When Li2ThSnCl8 (P-1) is calculated with r²SCAN+rVV10, the mean Bader basin volume (Li) is 3.7 Å³, the mean Bader basin volume (Th) is 20.2 Å³, the mean Bader basin volume (Sn) is 22.5 Å³ and the mean Bader basin volume (Cl) is 34.6 Å³.
We ran r²SCAN+rVV10 on triclinic C15H14ClCuN3O6 (P-1) and found that its mean Bader basin volume (N) is 9.6 Å³, its mean Bader basin volume (H) is 5.6 Å³, its mean Bader basin volume (Cu) is 10.5 Å³, its mean Bader basin volume (C) is 10.0 Å³, its mean Bader basin volume (O) is 14.7 Å³ and its mean Bader basin volume (Cl) is 30.0 Å³.
When tetragonal CaPd2Ge2 (I4/mmm) is calculated with r²SCAN, the mean Bader basin volume (Ca) is 13.9 Å³, the mean Bader basin volume (Pd) is 20.5 Å³ and the mean Bader basin volume (Ge) is 19.4 Å³.
We ran r²SCAN on tetragonal Pd2VO6 (P42/mnm) and found that its mean Bader basin volume (Pd) is 10.8 Å³, its mean Bader basin volume (V) is 6.7 Å³ and its mean Bader basin volume (O) is 10.8 Å³.
When NiPt9Ga2 (P4/mmm) is calculated with r²SCAN, the mean Bader basin volume (Ni) is 9.9 Å³, the mean Bader basin volume (Pt) is 16.3 Å³ and the mean Bader basin volume (Ga) is 10.2 Å³.
We ran r²SCAN on orthorhombic Co4Ir5 (Immm) and found that its mean Bader basin volume (Co) is 9.9 Å³ and its mean Bader basin volume (Ir) is 15.2 Å³.
When orthorhombic RbBBr4 (Cmcm) is calculated with r²SCAN+rVV10, the mean Bader basin volume (Rb) is 28.5 Å³, the mean Bader basin volume (B) is 4.5 Å³ and the mean Bader basin volume (Br) is 38.2 Å³.
We ran r²SCAN+rVV10 on orthorhombic Cs3AlBi2 (Ibam) and found that its mean Bader basin volume (Cs) is 43.7 Å³, its mean Bader basin volume (Al) is 15.3 Å³ and its mean Bader basin volume (Bi) is 61.0 Å³.
We ran r²SCAN+rVV10 on orthorhombic Cs2PoSe (Pnma) and found that its mean Bader basin volume (Cs) is 40.1 Å³, its mean Bader basin volume (Po) is 53.2 Å³ and its mean Bader basin volume (Se) is 38.4 Å³.
When orthorhombic Co6ZnIn5 (Cmmm) is calculated with r²SCAN, the mean Bader basin volume (Co) is 13.8 Å³, the mean Bader basin volume (Zn) is 12.9 Å³ and the mean Bader basin volume (In) is 16.4 Å³.
When tetragonal Sr2Cu4ZnSi3 (P-4m2) is calculated with r²SCAN, the mean Bader basin volume (Sr) is 17.3 Å³, the mean Bader basin volume (Cu) is 16.1 Å³, the mean Bader basin volume (Zn) is 15.7 Å³ and the mean Bader basin volume (Si) is 19.9 Å³.
When cubic Ca6TaO8 (Fm-3m) is calculated with r²SCAN, the mean Bader basin volume (Ca) is 12.0 Å³, the mean Bader basin volume (Ta) is 9.9 Å³ and the mean Bader basin volume (O) is 16.2 Å³.
When cubic Ce3Ga (Pm-3m) is calculated with r²SCAN, the mean Bader basin volume (Ce) is 25.1 Å³ and the mean Bader basin volume (Ga) is 28.6 Å³.
We ran r²SCAN+U+rVV10 on monoclinic chromic chloride and found that its mean Bader basin volume (Cr) is 9.0 Å³ and its mean Bader basin volume (Cl) is 26.7 Å³.
We ran r²SCAN on tetragonal CoPd12In3 (P4/mmm) and found that its mean Bader basin volume (Co) is 11.2 Å³, its mean Bader basin volume (Pd) is 16.2 Å³ and its mean Bader basin volume (In) is 14.5 Å³.
When Mg3Bi (I4/mmm) is calculated with r²SCAN, the mean Bader basin volume (Mg) is 14.0 Å³ and the mean Bader basin volume (Bi) is 54.3 Å³.
When monoclinic C13H19N3O5 (P21) is calculated with r²SCAN+rVV10, the mean Bader basin volume (C) is 9.1 Å³, the mean Bader basin volume (H) is 4.4 Å³, the mean Bader basin volume (O) is 17.7 Å³ and the mean Bader basin volume (N) is 12.9 Å³.
We ran r²SCAN+U on trigonal Tl3Fe2PaO6 (P-3m1) and found that its mean Bader basin volume (Tl) is 32.9 Å³, its mean Bader basin volume (Fe) is 14.8 Å³, its mean Bader basin volume (Pa) is 15.4 Å³ and its mean Bader basin volume (O) is 16.0 Å³.
We ran r²SCAN on hexagonal ScHfNi4Ga2 (P-6m2) and found that its mean Bader basin volume (Sc) is 10.5 Å³, its mean Bader basin volume (Hf) is 13.5 Å³, its mean Bader basin volume (Ni) is 15.0 Å³ and its mean Bader basin volume (Ga) is 14.9 Å³.
When tetragonal Cs2CrCl5 (P4/mmm) is calculated with r²SCAN+U+rVV10, the mean Bader basin volume (Cs) is 36.2 Å³, the mean Bader basin volume (Cr) is 9.2 Å³ and the mean Bader basin volume (Cl) is 30.2 Å³.
We ran r²SCAN on Ag6Mo10O33 (P-1) and found that its mean Bader basin volume (Ag) is 18.6 Å³, its mean Bader basin volume (Mo) is 9.2 Å³ and its mean Bader basin volume (O) is 13.6 Å³.
When monoclinic Ir(SO4)2 (C2/m) is calculated with r²SCAN+rVV10, the mean Bader basin volume (Ir) is 13.6 Å³, the mean Bader basin volume (S) is 3.8 Å³ and the mean Bader basin volume (O) is 14.7 Å³.
When monoclinic HfTi2Pd4As4 (Pm) is calculated with r²SCAN, the mean Bader basin volume (Hf) is 13.6 Å³, the mean Bader basin volume (Ti) is 10.7 Å³, the mean Bader basin volume (Pd) is 18.0 Å³ and the mean Bader basin volume (As) is 20.5 Å³.
When tetragonal BaYNiO4 (I4mm) is calculated with r²SCAN+U, the mean Bader basin volume (Ba) is 20.8 Å³, the mean Bader basin volume (Y) is 13.0 Å³, the mean Bader basin volume (Ni) is 7.8 Å³ and the mean Bader basin volume (O) is 12.6 Å³.